Relaxed structures from a DFT study of a Ga dangling bond (backed by three As) near the interface of Al2O3 on In0.5Ga0.5As(110)

They can include metastable forms and reference structures, such as a clean host or a free molecule. Learned potentials proposed many of the starting structures, and made any amorphous part.

A reaction's end (Al60As54Ga30H5In24O90, charge +1), relaxed in HSE06:
263
Lattice="11.849 0 0 0 12.4576 0 0.4713 -0.3127 30.4117" pbc="T T T"
As 1.644 4.117 0.149
As 1.599 8.211 0.187
As 1.62 12.439 0.306
As 7.809 4.093 0.422
Ga 3.077 6.179 0.475
Ga 9.128 1.877 0.619
As 7.564 8.241 0.639
Ga 9.021 6.28 0.652
Ga 9.071 10.181 0.734
Ga 2.697 10.29 0.794
As 7.735 12.293 0.815
Ga 2.773 2.089 0.855
H 8.509 12.337 2.124
In 0.261 4.103 2.381
In 6.131 4.145 2.521
In 0.299 8.204 2.458
In 0.205 12.367 2.519
As 10.503 2.021 2.626
As 4.464 2.107 2.623
As 4.389 6.093 2.593
As 10.479 6.173 2.594
As 4.353 10.289 2.609
In 5.873 8.193 2.705
As 10.495 10.244 2.684
In 5.838 12.388 2.735
As 1.687 4.088 4.608
As 7.66 4.087 4.633
As 1.739 8.203 4.642
As 7.64 8.227 4.629
Ga 3.08 2.042 4.717
Ga 9.013 2.007 4.651
Ga 3.106 6.124 4.699
Ga 9.033 6.156 4.657
Ga 3.05 10.306 4.728
Ga 8.991 10.316 4.679
As 1.727 12.399 4.654
As 7.601 12.393 4.682
In 0.116 -0.059 6.722
As 10.36 2.001 6.724
In 0.104 4.076 6.7
In 6.063 4.081 6.737
As 4.464 6.146 6.744
As 10.37 6.158 6.729
In 0.108 8.233 6.696
In 6.055 8.222 6.743
As 4.47 10.306 6.735
As 10.371 10.318 6.719
In 6.043 -0.059 6.801
As 4.452 2.017 6.77
As 1.703 -0.067 8.796
Ga 3.057 2.02 8.838
Ga 9.008 2.009 8.82
As 1.684 4.087 8.79
As 7.644 4.08 8.815
Ga 3.057 6.16 8.788
Ga 9.01 6.157 8.821
As 1.694 8.24 8.771
As 7.653 8.235 8.804
Ga 3.07 10.312 8.783
Ga 9.006 10.321 8.795
As 7.641 -0.062 8.854
As 4.45 6.154 10.819
As 4.471 10.312 10.805
In 11.965 -0.063 10.886
In 6.021 -0.045 10.926
As 4.425 2.015 10.908
As 10.363 2.012 10.891
In 6.033 4.078 10.892
In 11.968 4.076 10.904
As 10.377 6.157 10.892
In 6.038 8.224 10.873
In 11.962 8.247 10.869
As 10.357 10.32 10.85
As 1.741 -0.096 12.941
Ga 3.097 6.167 12.876
As 1.743 8.25 12.907
Ga 3.146 10.316 12.877
Ga 8.898 10.346 12.857
As 7.568 -0.023 13.022
Ga 3.097 1.993 13.022
Ga 8.963 2.02 12.959
As 1.753 4.084 12.956
As 7.588 4.099 12.997
Ga 8.978 6.159 12.955
As 7.599 8.22 12.964
In 11.837 -0.117 14.884
As 10.448 2.048 14.946
In 11.922 8.313 14.929
As 10.259 10.287 14.859
As 4.564 10.382 14.891
In 12.028 4.102 15.038
As 4.365 6.16 14.985
As 10.415 6.164 14.985
In 5.977 4.082 15.098
In 5.989 8.21 15.053
As 4.443 1.991 15.151
In 6.217 -0.013 15.321
Ga 2.593 6.454 16.697
Ga 2.985 10.279 16.739
As 1.612 -0.097 16.918
As 7.882 3.869 16.95
Ga 8.925 10.278 16.935
Ga 2.792 2.029 17.017
Ga 8.999 6.049 16.999
As 1.335 8.467 17.14
Ga 9.518 1.827 17.233
As 7.565 8.088 17.172
As 1.475 4.249 17.324
As 7.807 -0.002 17.441
H 3.921 10.353 18.019
H 7.116 3.98 18.25
O 3.575 6.645 18.329
O 10.328 9.976 18.295
O 10.745 2.784 18.425
O 9.95 5.531 18.836
O 3.394 1.453 18.888
Al 11.289 4.39 19.032
O 10.458 0.45 19.062
O 4.976 4.068 19.131
Al 10.988 11.326 19.211
Al 2.099 0.139 19.281
Al 3.79 5.29 19.401
Al 3.863 7.855 19.571
Al 7.038 8.445 19.617
O 5.167 9.031 19.589
Al 9.736 9.098 19.732
O 8.048 9.87 19.695
O 0.798 11.171 19.728
Al 11.153 1.798 19.936
O 8.759 7.656 19.867
Al 4.018 2.685 19.979
O 6.268 11.566 20.071
O 2.78 4.084 20.227
Al 8.997 6.024 20.243
O 1.099 1.359 20.256
O 2.303 8.379 20.347
Al 4.857 10.617 20.339
O 3.204 11.288 20.257
O 5.933 2.302 20.408
Al 6.233 4.019 20.388
O 0.738 5.729 20.433
O 7.344 5.383 20.533
O 4.526 6.505 20.514
Al 1.894 10.114 20.537
O 10.947 3.601 20.7
O 11.276 8.531 20.686
Al 6.32 0.678 20.75
O 10.069 10.728 20.773
Al 8.101 11.199 20.767
Al 0.799 7.407 20.906
O 8.046 0.524 21.109
O 6.699 7.947 21.392
Al 1.663 4.624 21.483
Al 5.938 6.322 21.597
O 10.673 1.203 21.687
O 3.545 2.139 21.661
Al 1.851 1.79 21.777
O 5.441 4.502 21.911
O 9.836 5.929 21.859
Al 11.177 9.944 21.978
O 5.258 0.421 22.081
O 4.98 10.195 22.114
Al 9.017 1.409 22.222
Al 10.234 4.197 22.214
O 1.185 9.963 22.15
O 7.754 10.488 22.402
O 1.142 3.205 22.51
Al 6.454 9.256 22.542
O 8.761 3.145 22.596
O 2.621 5.439 22.72
O 0.576 7.099 22.723
O 1.416 0.507 22.95
Al 11.471 0.422 23.047
Al 4.821 1.983 22.972
Al 10.634 7.156 22.987
O 5.195 6.591 23.166
O 10.422 8.883 23.195
Al 4.767 11.619 23.24
Al 4.317 5.03 23.323
O 11.041 11.244 23.302
O 8.94 0.44 23.705
O 11.141 4.386 23.703
Al 1.959 9.667 23.707
O 2.892 8.19 23.834
O 6.46 1.991 23.873
Al 1.965 6.625 23.907
Al 7.957 11.39 23.949
O 4.278 3.419 24.034
Al 7.62 3.317 24.089
O 3.189 10.917 24.12
O 4.096 0.749 24.15
O 6.136 8.733 24.175
O 6.259 11.705 24.206
Al 0.474 2.992 24.279
O 11.187 1.559 24.358
Al 4.527 7.647 24.393
Al 2.355 0.554 24.468
O 6.95 4.76 24.648
O 10.13 6.71 24.612
Al 10.72 10.043 24.6
O 3.601 6.029 24.904
O 0.7 9.695 24.915
O 2.062 2.229 24.955
O 8.87 10.288 24.965
Al 6.044 0.726 25.228
Al 9.52 1.288 25.207
Al 11.241 5.337 25.239
O 8.832 2.923 25.338
O 0.913 6.394 25.384
Al 3.697 2.774 25.556
O 12.094 3.841 25.839
O 7.729 0.488 25.945
Al 6.554 8.501 25.884
O 2.06 -0.199 26.031
Al 3.308 11.01 25.957
O 7.532 7.01 26.071
Al 9.281 7.026 26.141
O 4.827 8.159 26.116
O 5.024 1.79 26.325
Al 6.857 5.307 26.276
O 4.907 11.398 26.317
O 10.773 10.285 26.391
Al 3.796 5.605 26.627
O 3.007 3.98 26.721
O 10.208 5.646 26.742
O 2.522 9.694 26.826
Al 0.664 9.931 26.762
Al 8.979 10.082 26.781
O 10.095 1.408 26.862
O 7.141 9.791 26.932
Al 8.985 3.037 27.138
O 5.385 5.431 27.076
Al 1.198 6.803 27.124
Al 1.335 3.661 27.218
O 9.443 8.348 27.304
O 2.911 6.951 27.432
O 7.735 4.297 27.474
Al 3.75 8.553 27.502
O 12.161 8.255 27.581
Al 7.912 0.331 27.701
Al 5.747 10.706 27.685
Al 1.77 0.323 27.792
O 0.953 1.976 27.802
O 0.754 5.258 27.936
O 0.512 11.455 27.938
O 9.069 11.46 27.963
Al 4.964 1.188 28.065
Al 11.096 1.855 28.215
O 6.284 -0.145 28.279
O 3.393 0.549 28.253
O 8.046 1.976 28.259
O 10.402 3.497 28.3
Al 10.869 5.192 28.313
O 4.765 9.53 28.496
Al 10.685 8.234 28.607
Al 10.73 11.48 28.72
Al 6.949 3.3 28.822
O 5.438 2.545 29.013
O 10.486 6.573 29.341
O 10.704 0.7 29.471
O 10.578 9.809 29.465
H 7.361 7.952 29.701
H 4.656 5.899 29.768

A reaction's end (Al60As54Ga30H5In24O90, charge +1), relaxed in HSE06:
263
Lattice="11.849 0 0 0 12.4576 0 0.4713 -0.3127 30.4117" pbc="T T T"
As 1.672 4.101 0.203
As 1.657 8.222 0.229
As 7.388 8.258 0.182
As 1.654 12.414 0.322
As 7.845 4.114 0.43
Ga 9.107 1.879 0.626
Ga 8.921 6.44 0.649
Ga 8.975 10.024 0.71
As 7.771 12.265 0.833
Ga 2.808 2.049 0.924
Ga 2.785 10.306 0.884
Ga 2.791 6.163 0.97
H 8.594 12.28 2.108
In 0.21 4.101 2.432
In 6.18 4.102 2.508
In 0.258 8.211 2.505
In 6.128 8.246 2.482
In 0.216 12.344 2.523
As 10.508 1.995 2.625
As 10.446 6.181 2.564
As 10.472 10.246 2.636
As 4.497 2.094 2.667
As 4.542 6.154 2.66
As 4.449 10.251 2.654
In 5.893 12.384 2.722
As 1.714 4.104 4.61
As 7.688 4.091 4.639
As 1.761 8.208 4.647
As 7.66 8.229 4.61
Ga 3.089 2.038 4.737
Ga 9.033 2.004 4.666
Ga 3.139 6.142 4.726
Ga 9.057 6.172 4.655
Ga 3.094 10.298 4.735
Ga 9.027 10.301 4.675
As 1.751 12.385 4.652
As 7.635 12.387 4.688
In 0.142 -0.061 6.724
As 10.393 2.005 6.729
In 0.13 4.087 6.709
In 6.087 4.078 6.735
As 10.391 6.16 6.731
In 0.129 8.234 6.706
In 6.08 8.23 6.716
As 4.493 10.31 6.749
As 10.397 10.32 6.72
In 6.069 -0.057 6.796
As 4.471 2.018 6.779
As 4.494 6.15 6.763
As 1.725 -0.061 8.8
Ga 3.078 2.025 8.848
Ga 9.031 2.015 8.82
As 1.707 4.092 8.798
As 7.664 4.084 8.817
Ga 3.076 6.166 8.799
Ga 9.028 6.163 8.821
As 1.715 8.245 8.778
As 7.67 8.24 8.789
Ga 3.089 10.317 8.791
Ga 9.025 10.325 8.792
As 7.662 -0.056 8.853
As 4.47 6.161 10.825
As 4.491 10.318 10.808
As 10.373 10.328 10.849
In 11.98 -0.056 10.886
In 6.041 -0.038 10.924
As 4.444 2.022 10.916
As 10.38 2.019 10.894
In 6.053 4.084 10.894
In 11.983 4.084 10.907
As 10.392 6.164 10.893
In 6.06 8.231 10.862
In 11.977 8.254 10.872
As 1.754 -0.088 12.941
Ga 3.11 6.175 12.877
As 1.757 8.259 12.91
Ga 3.159 10.324 12.875
Ga 8.912 10.354 12.855
As 7.585 -0.013 13.021
Ga 3.11 2.001 13.026
Ga 8.977 2.03 12.96
As 1.766 4.092 12.958
As 7.603 4.109 13.001
Ga 8.995 6.169 12.958
As 7.614 8.229 12.958
In 11.846 -0.109 14.879
As 10.458 2.057 14.948
In 11.939 8.327 14.935
As 10.269 10.295 14.859
As 4.58 10.393 14.883
In 12.037 4.11 15.037
As 4.376 6.168 14.984
As 10.431 6.177 14.989
In 5.999 8.218 15.043
In 5.986 4.089 15.098
As 4.45 1.999 15.156
In 6.228 -0.002 15.317
Ga 2.599 6.462 16.691
Ga 3.012 10.304 16.738
As 1.615 -0.089 16.914
Ga 8.925 10.284 16.928
Ga 2.792 2.037 17.019
As 7.888 3.874 16.951
Ga 9.004 6.055 16.996
As 1.362 8.489 17.143
Ga 9.525 1.831 17.234
As 7.568 8.094 17.164
As 1.478 4.259 17.325
As 7.811 0.003 17.439
H 3.959 10.41 18.008
H 7.122 3.985 18.251
O 3.575 6.642 18.325
O 10.323 9.979 18.293
O 10.752 2.792 18.426
O 9.948 5.538 18.833
O 3.384 1.453 18.893
Al 11.288 4.4 19.041
O 10.448 0.457 19.059
O 4.969 4.063 19.131
Al 10.976 11.331 19.21
Al 2.087 0.139 19.28
Al 3.782 5.285 19.395
Al 3.851 7.85 19.571
Al 7.028 8.446 19.608
O 5.154 9.026 19.581
Al 9.725 9.101 19.727
O 8.037 9.872 19.691
O 0.786 11.174 19.726
Al 11.139 1.804 19.938
O 8.748 7.658 19.86
Al 4.009 2.683 19.983
O 6.255 11.565 20.067
O 2.772 4.084 20.229
Al 8.986 6.026 20.236
O 1.084 1.36 20.256
O 2.289 8.372 20.347
Al 4.844 10.613 20.327
O 3.19 11.282 20.253
O 5.92 2.299 20.414
Al 6.226 4.016 20.387
O 0.719 5.721 20.426
O 7.335 5.382 20.526
O 4.513 6.499 20.513
Al 1.879 10.11 20.532
O 10.92 3.604 20.703
O 11.264 8.53 20.682
Al 6.303 0.675 20.753
O 10.058 10.729 20.77
Al 8.088 11.2 20.764
Al 0.783 7.403 20.9
O 8.029 0.525 21.112
O 6.689 7.946 21.383
Al 1.653 4.624 21.482
Al 5.929 6.322 21.589
O 10.651 1.208 21.687
O 3.532 2.138 21.664
Al 1.838 1.79 21.775
O 5.439 4.501 21.912
O 9.816 5.933 21.855
Al 11.166 9.944 21.975
O 5.237 0.415 22.079
O 1.173 9.962 22.148
O 4.968 10.188 22.105
Al 8.995 1.415 22.227
Al 10.204 4.2 22.214
O 7.743 10.488 22.398
O 1.127 3.205 22.506
Al 6.446 9.255 22.535
O 8.73 3.15 22.605
O 2.61 5.439 22.718
O 0.56 7.092 22.717
Al 11.451 0.425 23.044
O 1.398 0.511 22.95
Al 4.807 1.975 22.977
Al 10.618 7.156 22.983
O 5.186 6.592 23.158
O 10.412 8.883 23.193
Al 4.751 11.61 23.234
Al 4.311 5.028 23.319
O 11.029 11.245 23.296
O 8.923 0.442 23.708
O 11.121 4.388 23.695
Al 1.947 9.666 23.706
O 2.878 8.187 23.826
O 6.436 1.976 23.881
Al 1.951 6.625 23.902
Al 7.942 11.39 23.946
O 4.259 3.416 24.029
Al 7.581 3.311 24.107
O 3.184 10.907 24.119
O 4.076 0.746 24.155
O 6.131 8.729 24.169
O 6.242 11.694 24.2
Al 0.451 2.995 24.267
O 11.167 1.563 24.354
Al 4.518 7.652 24.379
Al 2.333 0.566 24.468
O 10.107 6.704 24.603
Al 10.708 10.047 24.597
O 6.884 4.737 24.688
O 3.595 6.031 24.896
O 0.687 9.693 24.912
O 2.042 2.237 24.959
O 8.861 10.291 24.958
Al 6.009 0.698 25.247
Al 9.5 1.291 25.21
Al 11.22 5.339 25.233
O 8.808 2.925 25.345
O 0.899 6.393 25.383
Al 3.685 2.774 25.553
O 12.069 3.842 25.825
Al 6.543 8.5 25.884
O 2.046 -0.193 26.027
O 7.706 0.483 25.953
Al 3.303 11.023 25.952
O 7.508 6.999 26.073
Al 9.258 7.02 26.133
O 4.81 8.167 26.102
O 5.005 1.798 26.332
Al 6.822 5.304 26.311
O 4.9 11.438 26.317
O 10.766 10.307 26.383
Al 3.771 5.614 26.612
O 2.993 3.986 26.713
O 10.192 5.645 26.741
O 2.509 9.708 26.814
Al 0.649 9.941 26.761
Al 8.97 10.091 26.774
O 10.084 1.415 26.859
O 7.125 9.805 26.913
Al 8.967 3.038 27.144
O 5.348 5.466 27.121
Al 1.176 6.804 27.127
Al 1.315 3.663 27.188
O 9.44 8.358 27.263
O 2.894 6.957 27.433
O 7.705 4.285 27.495
Al 3.732 8.564 27.482
O 12.155 8.265 27.586
Al 7.9 0.325 27.709
Al 5.739 10.713 27.682
Al 1.753 0.333 27.783
O 0.94 1.994 27.816
O 0.745 5.247 27.933
O 0.503 11.467 27.949
O 9.062 11.46 27.966
Al 4.949 1.198 28.072
Al 11.077 1.856 28.217
O 6.268 -0.141 28.288
O 3.37 0.574 28.257
O 8.05 1.965 28.274
O 10.388 3.501 28.3
Al 10.855 5.198 28.319
O 4.735 9.545 28.476
Al 10.652 8.241 28.591
Al 10.718 11.474 28.747
Al 6.963 3.277 28.865
O 5.434 2.548 29.027
H 5.349 5.712 29.341
O 10.516 6.591 29.33
O 10.702 0.703 29.479
O 10.586 9.803 29.462
H 5.544 5.795 30.063

A reaction's end (Al60As54Ga30H5In24O90, charge +1), relaxed in r2SCAN:
263
Lattice="11.849 0 0 0 12.4576 0 0.4713 -0.3127 30.4117" pbc="T T T"
As 1.605 3.863 0.174
As 1.653 8.303 0.201
As 7.374 8.26 0.188
As 1.593 12.34 0.336
As 7.839 4.14 0.407
Ga 9.079 1.884 0.627
Ga 3.458 6.751 0.579
Ga 8.917 6.451 0.65
Ga 8.955 10.032 0.712
H 2.652 4.821 0.78
As 7.736 12.27 0.797
Ga 2.774 1.885 0.937
Ga 2.783 10.323 0.893
H 8.55 12.284 2.076
In 0.195 4.066 2.438
In 6.164 4.148 2.469
As 10.461 6.18 2.547
In 0.292 8.204 2.484
In 6.174 8.264 2.527
As 10.468 1.984 2.634
As 4.478 2.112 2.639
As 10.45 10.213 2.643
In 0.169 12.323 2.553
As 4.534 6.205 2.67
As 4.455 10.261 2.65
In 5.888 12.407 2.728
As 1.723 4.119 4.594
As 7.671 4.097 4.619
Ga 9.068 6.163 4.643
As 1.755 8.236 4.649
As 7.689 8.233 4.646
Ga 3.086 2.049 4.724
Ga 9.009 2.008 4.673
Ga 3.119 6.179 4.707
Ga 3.096 10.317 4.727
Ga 9.033 10.309 4.686
As 1.748 12.399 4.653
As 7.632 12.386 4.696
In 0.142 -0.047 6.731
As 10.382 2.016 6.727
In 0.134 4.091 6.699
In 6.082 4.089 6.73
As 4.474 6.153 6.747
As 10.386 6.16 6.727
In 0.12 8.241 6.709
In 6.07 8.228 6.726
As 4.484 10.315 6.745
As 10.395 10.334 6.729
In 6.063 -0.052 6.803
As 4.463 2.025 6.77
As 1.73 -0.055 8.803
Ga 3.08 2.03 8.845
Ga 9.03 2.022 8.824
As 1.709 4.094 8.794
As 7.663 4.089 8.817
Ga 3.075 6.167 8.794
Ga 9.026 6.165 8.82
As 1.716 8.246 8.779
As 7.674 8.243 8.792
Ga 3.086 10.319 8.788
Ga 9.023 10.331 8.795
As 7.665 -0.049 8.856
As 4.464 6.159 10.822
As 4.487 10.317 10.802
As 10.369 10.328 10.849
In 11.978 -0.052 10.887
In 6.04 -0.037 10.928
As 4.442 2.024 10.913
As 10.371 2.022 10.902
In 6.057 4.086 10.905
In 11.982 4.083 10.906
As 10.386 6.163 10.894
In 6.059 8.228 10.865
In 11.976 8.253 10.877
As 1.765 -0.09 12.935
Ga 3.112 6.168 12.877
As 1.762 8.253 12.916
Ga 3.159 10.318 12.867
Ga 8.913 10.351 12.854
As 7.591 -0.016 13.023
Ga 3.114 2.002 13.024
Ga 8.98 2.029 12.978
As 1.768 4.088 12.959
As 7.609 4.107 13.019
Ga 8.998 6.167 12.964
As 7.62 8.226 12.959
In 11.849 -0.115 14.867
In 11.941 8.325 14.946
As 10.264 10.29 14.856
As 4.573 10.388 14.875
As 10.453 2.045 14.975
In 12.04 4.098 15.046
As 4.378 6.162 14.982
As 10.434 6.169 14.995
In 5.999 8.213 15.042
In 6.001 4.085 15.135
As 4.452 1.998 15.155
In 6.225 -0.008 15.315
Ga 2.609 6.466 16.685
Ga 3.019 10.322 16.738
As 1.605 -0.084 16.917
Ga 8.912 10.269 16.918
Ga 2.795 2.036 17.012
As 7.919 3.837 16.983
Ga 9.013 6.029 17.002
As 7.569 8.067 17.16
As 1.379 8.496 17.151
Ga 9.585 1.77 17.297
As 1.502 4.267 17.322
As 7.805 -0.017 17.438
H 3.985 10.453 17.986
H 7.165 3.983 18.29
O 3.584 6.641 18.32
O 10.325 9.983 18.275
O 10.807 2.815 18.437
O 9.971 5.543 18.842
O 3.398 1.444 18.889
O 10.459 0.482 19.02
O 4.974 4.061 19.124
Al 11.334 4.43 19.071
Al 10.975 11.341 19.189
Al 2.098 0.137 19.277
Al 3.782 5.278 19.389
Al 3.855 7.841 19.576
Al 7.031 8.437 19.601
O 5.155 9.019 19.569
Al 9.731 9.097 19.711
O 8.04 9.867 19.674
O 0.782 11.178 19.723
Al 11.161 1.818 19.946
O 8.754 7.656 19.862
Al 4.02 2.677 19.979
O 6.257 11.556 20.057
O 2.772 4.076 20.229
Al 8.992 6.023 20.236
O 3.19 11.28 20.248
O 1.099 1.359 20.259
O 2.29 8.364 20.35
Al 4.844 10.606 20.314
O 5.928 2.292 20.402
Al 6.239 4.009 20.377
O 0.707 5.702 20.409
O 7.34 5.383 20.524
O 4.51 6.489 20.521
Al 1.875 10.107 20.53
Al 6.308 0.668 20.741
O 10.937 3.603 20.724
O 11.27 8.534 20.665
O 10.06 10.743 20.753
Al 8.092 11.193 20.752
Al 0.78 7.393 20.89
O 8.038 0.52 21.093
O 6.69 7.939 21.378
Al 1.653 4.611 21.485
Al 5.934 6.313 21.594
O 10.66 1.188 21.675
O 3.545 2.134 21.666
Al 1.854 1.78 21.781
O 5.445 4.487 21.91
O 9.815 5.931 21.858
Al 11.162 9.95 21.965
O 5.25 0.409 22.076
O 1.17 9.965 22.146
O 4.967 10.179 22.093
Al 9.001 1.402 22.217
Al 10.199 4.198 22.223
O 7.747 10.479 22.386
O 1.136 3.193 22.516
Al 6.445 9.247 22.531
O 8.733 3.138 22.596
O 2.613 5.434 22.714
O 0.558 7.082 22.708
Al 11.464 0.416 23.041
O 1.411 0.496 22.951
Al 4.819 1.97 22.982
Al 10.614 7.155 22.983
O 5.192 6.587 23.164
O 10.405 8.882 23.177
Al 4.753 11.599 23.225
Al 4.317 5.022 23.324
O 11.023 11.241 23.295
O 8.918 0.434 23.703
O 11.121 4.385 23.702
Al 1.95 9.659 23.701
O 2.88 8.179 23.82
O 6.441 1.965 23.892
Al 1.951 6.617 23.905
Al 7.941 11.378 23.938
O 4.264 3.411 24.037
Al 7.586 3.302 24.099
O 3.195 10.89 24.121
O 4.084 0.735 24.153
O 6.127 8.735 24.17
O 6.241 11.677 24.199
Al 0.453 2.991 24.277
O 11.172 1.554 24.353
Al 4.519 7.648 24.388
Al 2.342 0.564 24.472
O 10.11 6.71 24.608
Al 10.705 10.038 24.594
O 6.908 4.749 24.657
O 3.593 6.026 24.906
O 0.686 9.679 24.908
O 2.046 2.234 24.968
O 8.853 10.276 24.956
Al 9.5 1.275 25.211
Al 11.216 5.337 25.24
Al 5.999 0.674 25.262
O 8.816 2.917 25.336
O 0.897 6.389 25.387
Al 3.688 2.783 25.568
O 12.063 3.837 25.839
Al 6.542 8.515 25.887
O 2.06 -0.199 26.03
O 7.706 0.471 25.962
Al 3.315 11.01 25.951
O 7.509 7.014 26.066
Al 9.26 7.032 26.141
O 4.809 8.176 26.114
O 5.001 1.795 26.342
Al 6.836 5.314 26.286
O 4.908 11.454 26.325
O 10.765 10.314 26.379
Al 3.78 5.611 26.631
O 2.99 3.988 26.728
O 10.195 5.654 26.752
O 2.511 9.704 26.82
Al 0.649 9.938 26.761
Al 8.968 10.101 26.78
O 10.088 1.41 26.861
O 7.124 9.819 26.924
Al 8.977 3.045 27.136
O 5.366 5.441 27.1
Al 1.177 6.803 27.132
Al 1.313 3.664 27.201
O 9.437 8.367 27.277
O 2.894 6.955 27.44
O 7.73 4.307 27.474
Al 3.731 8.562 27.505
O 12.151 8.265 27.588
Al 7.899 0.334 27.724
Al 5.741 10.725 27.701
Al 1.758 0.331 27.777
O 0.941 1.988 27.82
O 0.746 5.247 27.951
O 0.503 11.471 27.95
O 9.066 11.467 27.979
Al 4.944 1.216 28.091
Al 11.076 1.851 28.221
O 6.265 -0.125 28.308
O 3.367 0.579 28.287
O 8.042 1.985 28.266
O 10.397 3.501 28.307
Al 10.851 5.202 28.333
O 4.734 9.557 28.493
Al 10.652 8.248 28.602
Al 6.953 3.317 28.838
Al 10.722 11.478 28.764
O 5.428 2.582 29.024
O 10.52 6.599 29.345
O 10.706 0.708 29.494
O 10.594 9.807 29.478
H 4.782 6.023 29.756
